Simulation summary

ZnHg$_3$STe$_3$ in R3m
functional: DFT-LDA
remark: doubtful: it includes the strain energy of another functional's geometry
formation energy per atom: -0.16 eV per atom

LuTlTe$_2$ in P6$_3$/mmc
functional: MACE-MPA-0 (machine-learned potential)
volume: 34.6 Å³ per atom

PtHg8 in I4/mmm
functional: r2SCAN+SOC
volume: 21.8 Å³ per atom

CsGeSbCl$_6$ in P312, in the unit cell of CsGeSbBr$_6$
functional: GGA-PBEsol
remark: doubtful: it relaxed to a cell whose proportions differ from the given one's by over 8%
arithmetic mean of the Voigt and Reuss shear moduli: 3.19 GPa
Hill-averaged Young's modulus: 8.31 GPa
C$_{11}$: 17.35 GPa
C$_{12}$: 11.52 GPa
C$_{13}$: 3.24 GPa
C$_{33}$: 5.98 GPa